N3TiZr2 in Immm
functional: optB88-vdW
D(E) averaged from about 0.2 eV below to about 0.2 eV above EF: 0.400 states/eV per atom